Computed values

FeSbS (P2₁/c) by r²SCAN → elastic Debye temperature 497.7 K
Mo₄Pt₃Cu (Cmm2) by GGA-PBEsol → elastic Debye temperature 401.4 K
ordered In₀.₂Ga₀.₈P (Imm2) by PET-OMat-S (machine-learned potential) → elastic Debye temperature 381.8 K
FrNa2I2Br (Cm) by GGA-PBEsol → elastic Debye temperature 124.9 K
ordered Mg₀.₂₅Cd₀.₇₅Se₀.₂₅Te₀.₇₅ (R3m) by GGA-PBEsol → elastic Debye temperature 171.4 K
YScIn₂N₄ (Pmm2) by GGA-PBEsol → elastic Debye temperature 540.2 K
NiTa₂O₆ (C2/m) by GGA-PBEsol → elastic Debye temperature 352.1 K
YNiAs (P6₃/mmc) by GGA-PBEsol → elastic Debye temperature 366.7 K
CsKHgO₂ (I4mm) by GGA-PBEsol → elastic Debye temperature 152.4 K
Cu₆SnMoSe₄S₄ (Imm2) by GGA-PBEsol → elastic Debye temperature 255.5 K
RuCuAl (Cmcm) by HSE → elastic Debye temperature 389.8 K
WAs (P4/nmm) by GGA-PBEsol → elastic Debye temperature 376.1 K
AuZn₂AlTe₄ (I-42m) by GGA-PBEsol → elastic Debye temperature 204.6 K
ScBiO₄ (Cmmm) by GGA-PBEsol → elastic Debye temperature 461.7 K
AuAlSnS₄ (I-4) by GGA-PBEsol → elastic Debye temperature 205.1 K
Be₃CdZn₂S₆ (P3m1) by GGA-PBEsol → elastic Debye temperature 410.3 K
Al₂NP (R3m) by HSE → elastic Debye temperature 657.7 K
Cu₃Sn₄ (C2/m) by GGA-PBEsol → elastic Debye temperature 227.4 K
YInS₂ (R3m) by GGA-PBEsol → elastic Debye temperature 254.1 K
ordered In₀.₂₅Ga₀.₇₅As₀.₅Sb₀.₅ (Pm) by PET-OMAD-S (machine-learned potential) → elastic Debye temperature 245.4 K
Ba2MoZnN (P4/mmm) by GGA-PBEsol → elastic Debye temperature 241.8 K
ordered PbSi₀.₅Ge₁.₅ (Cm) by GGA-PBEsol → elastic Debye temperature 221.7 K
CoZnSb (F-43m) by GGA-PBEsol → elastic Debye temperature 297.2 K
Pb₆STe₅ (P-3m1) by DFT-LDA → elastic Debye temperature 201.7 K